Simulation summary

GGA-PBEsol run on Ta2NbWRu2 (Cmmm), 15 GPa finished: volume = 15.0 Å³ per atom
GGA-PBEsol run on RhCu (R-3m) finished: energy of formation = 0.08 eV per atom